Computed values

Crystal	Case	Functional	Remark	d(H–C) of the reacting pair at the TS [Å]	d(Ru–O) of the reacting pair at the TS [Å]	d(O–H) of the reacting pair at the TS [Å]	Shortest of 5 reacting Ru–C distances in the TS geometry [Å]	Transition-state Ru···C separation, maximum of 5 reacting pairs [Å]
methylated a-SiO$_{2}$ representing SiOCH, with surface densities of 2.8 nm⁻² for Si-CH$_{3}$ and 1.4 nm⁻² for OH	reaction O-H* + Ru(EtCp)2 → O-Ru(EtCp)* + EtCpH (Ru(EtCp)2 = bis(ethylcyclopentadienyl)ruthenium) at a full inhibitor layer of butyltrihydroxysilane (bound by Si(nBu)(OH)3 → SiC4H11O3* + H*; 2.8 per nm²), less one molecule per cell,, 1.45 nm² periodic slab model	r2SCAN+rVV10	one patch of a glass that a learned potential made; the slab may have a lower form	1.46	2.21	1.21	2.35	3.65